{"formula": "amorphous SiO2 with 4.1 OH per nm²", "case": "band of the symmetric Si-O stretch of O bonded to two Si (mixed with the rock of CH3 bonded to Si; motion of the slab's own bonds; 2 modes per cell) at the reacting site after the step O-H* + O-SiMe2(NMe2)* → (O)2SiMe2* + HNMe2 (earlier: SiMe2(NMe2)2 binds at O-H and loses NMe2 as HNMe2), 1.5 nm² cell", "xc": "DFT (PBEsol)", "remark": "such values missed their lab check in r2SCAN+rVV10; one small patch, and a learned potential made the glass; the product may have lower forms; less sure, as it couples to atoms that were held", "intensity-weighted mean harmonic frequency [1/cm]": 728}
{"formula": "Ge-Si bond breaking by HF2⁻(aq) in SiGe modeled as a Ge(OH)F2-SiH3 cluster", "case": "microsolvated by 3 extra waters, 1 mol/L etchant, associative route", "xc": "r2SCAN-D4/SMD//B3LYP-D4", "remark": "this method missed its lab check; the change with temperature is unreliable; ωB97M-V's barriers for Ge and SiGe are far above those from measured etch rates", "log10 of the reaction rate per bond in 1/s from the Eyring equation at 80 °C with 1 M etchant": -6.4}
{"formula": "GaP(110) at zero adsorbate coverage", "case": "etch step *Ga + *PH2 + HCl(g) → *Ga-Cl + PH3(g) (HCl turning PH2 into PH3; once the site has reacted with 2 HCl), cell area 1.25 nm²", "xc": "rev-vdW-DF2//r2SCAN+rVV10", "remark": "not checked against measurements; a better way to the gas may need less", "desorption energy of the gaseous reaction product [eV]": 0.83}
{"formula": "aqueous reaction H14F2Si10 (SMILES F[Si]1(F)[SiH]2[SiH2][SiH]3[SiH2][SiH]([SiH2]2)[SiH2][SiH]1[SiH2]3) + HOCl → HCl + H14F2OSi10 (SMILES F[Si]1(F)O[SiH]2[SiH2][SiH]3[SiH2][SiH]([SiH2]2)[SiH2][SiH]1[SiH2]3)", "case": "1 M undissociated species in pure water, implicit solvent only", "xc": "r2SCAN-D4/SMD//B3LYP-D4", "remark": "checked against only a few measurements", "Δ_rG(25 °C) [kJ mol⁻¹]": -427.5}
{"formula": "HZO", "sg": "#7", "case": "N interstitial, net magnetization 0 μB (q = +1), 1 μB (q = 0)", "xc": "HISS", "remark": "a lower electronic state was found; such values missed their lab check", "Franck–Condon relaxation energy in charge state +1 after a vertical transition from charge state 0 [eV]": 1.99, "Franck–Condon relaxation energy in charge state 0 after a vertical transition from charge state +1 [eV]": 3.87}
{"formula": "β-Si3N4", "sg": "P63/m", "case": "Mg on Si's site next to Si on N's site, charge -2, spin 1/2, on the N site with 3 Si at a mean 1.74 Å, about Cs symmetry, nucleus: N with 3 Si at 1.69 to 1.78 Å, 2.83 Å from the atom with the most spin, mean of 2 alike", "xc": "DD-PBE0 on HSE06 geometries", "¹⁴N Fermi contact hyperfine constant [MHz]": 23.5, "nitrogen-14 anisotropic hyperfine parameter (A∥ − a)/2 [MHz]": 2.85, "¹⁴N nuclear quadrupole coupling constant [MHz]": -2.35, "spin-up minus spin-down electron count in the atom's Voronoi cell [electrons]": 0.060}
{"formula": "single Cu adatom on monolayer h-BN under 3% of biaxial tension", "xc": "transition-state theory on r2SCAN+rVV10", "remark": "this method missed its lab check on barriers", "single-path hopping rate in the most favorable direction at 25 °C [s⁻¹]": 4.4e+09, "single-path hopping rate in the most favorable direction at 100 °C [s⁻¹]": 1.4e+10, "single-path hopping rate in the most favorable direction at 250 °C [s⁻¹]": 5.4e+10}
{"formula": "reaction Rh(EtCp)(chd)* + O* → Rh(chd)* + cyclo[C(CH2CH3)(O)CHCHCHCH]* on Rh(211)", "case": "chd: 1,3-cyclohexadiene", "xc": "harmonic transition-state theory on optB88-vdW//rev-vdW-DF2", "remark": "the same calculation in rev-vdW-DF2 missed its lab check on barriers; an adsorbate's ring lies on the surface, and has nearly left its metal; a much lower path may exist; only an estimate, as no saddle converged", "log10 of the forward rate constant in s⁻¹ at 200 °C, per site at unit coverages": -12.8, "log10 of the forward rate constant in s⁻¹ at 300 °C, per site at unit coverages": -8.2, "log10 of the forward rate constant in s⁻¹ at 400 °C, per site at unit coverages": -4.9}
{"formula": "aqueous Si-O bond scission in Si(NH2)2(OH)-OSiH3, a silicon oxynitride cluster, by HF in the presence of HCl", "case": "3 extra explicit H2O, [preassociated etchant] = 1 M, associative mechanism", "xc": "ωB97M-V/SMD//B3LYP-D4", "remark": "this method missed its lab check; probably overstates the barrier, as another protonated group would leave first; another path, with a much lower barrier, may be taken instead", "overall free-energy barrier ΔG‡ (25 °C, largest climb from the reactants or any earlier minimum) [kJ mol⁻¹]": 29.3, "log10 of the Eyring rate constant per bond (s⁻¹) at 25 °C and 1 M preassociated etchant": 7.7}
{"formula": "bare TiN(100) surface with no adsorbates", "case": "band of the Hf-Cl stretch of Cl bonded to Hf and Ti (2 modes per cell) at the reacting site after the step HfCl4 → HfCl3* + Cl*, simulation cell of 1.2 nm²", "xc": "DFT (PBEsol)", "remark": "the product may have lower forms", "bond length averaged over the stretching bonds [Å]": 2.362}
{"formula": "amorphous oxide with a metal composition of In:Ga:Zn = 1:1:2", "case": "In atom (bonded to 5 O; 2.72 Å from the defect) at interstitial H (charge -1; as a hydroxyl; nearest metals Zn at 2.5 Å, Zn at 2.6 Å, Zn at 2.6 Å, Zn at 2.6 Å and In at 2.7 Å)", "xc": "LAK on r2SCAN geometries", "remark": "such values missed their lab check, which had only other elements; a learned potential made the glass; it may ionize in a larger cell; metals trap two of the electrons, and in HSE06 such forms are almost never as stable as charge +1; includes a lasting rearrangement of the glass", "indium-115 quadrupolar coupling C_Q [MHz]": 249}
{"formula": "Ni atom dissolved interstitially in amorphous AlN", "case": "q = +2, E_F = E_g/2 above the VBM, average of the lowest-energy sites of all cells", "xc": "DD-PBE0 on r2SCAN geometries", "remark": "not checked against measurements; a learned potential made the glass", "E_sol vs. isolated Ni atom [eV]": -1.96}
{"formula": "cubic Ga3AlP4", "sg": "#215", "case": "Pd incorporated on the Ga sublattice, alloy with an ordered atomic arrangement", "xc": "HSE06 hybrid DFT", "remark": "less sure for a partly filled d or f shell; a charge may not be stable", "triple acceptor level (2-/3-) above E_v [eV]": 2.20, "triple acceptor level (2-/3-) below E_c [eV]": 0.09}
{"formula": "wurtzite AlN", "sg": "P63mc", "case": "Zn on Al's site next to Zr on Al's site, charge -1, spin 1/2, about Cs symmetry, nucleus: Zn with 4 N at 1.99 to 2.06 Å, part of the defect, 2.87 Å from the atom with the most spin", "xc": "PBEsol on HSE06 geometries", "spin-up minus spin-down electron count in the atom's Voronoi cell [electrons]": 0.022}
{"formula": "monoclinic hafnium oxide", "sg": "#14", "case": "Al incorporated on the Hf sublattice neighboring Al incorporated on the Hf sublattice, μ_tot(q = -1) = 1 μB, μ_tot(q = -2) = 0 μB, q = -2 in a metastable atomic configuration", "xc": "DD-r2SCAN + one-dimensional multiphonon theory with HSE06 coupling", "remark": "one charge is never the lowest (negative U); one vibration describes it poorly; the carrier changes its orbital on the way; the host also self-traps holes; from an extrapolated curve; near or past the s-wave limit, so it only shows fast capture; such values missed their lab check badly, and real capture can be far faster", "direct non-radiative multiphonon capture cross-section for holes at 300 K, defect initially in charge state -2 [cm²]": 5.3e-12}
{"formula": "reaction Ir(EtCp)(cod)* → Ir(cyclo[CCH2CH2CHCHCH2CH2CH])(EtCp)* + H* on Ir(100)", "case": "cod: 1,5-cyclooctadiene", "xc": "r2SCAN+rVV10//rev-vdW-DF2", "remark": "this method puts whole depositions too far uphill; an adsorbate's ring lies on the surface, and has nearly left its metal", "energy change of the surface reaction, each species adsorbed on its own [eV]": -3.99}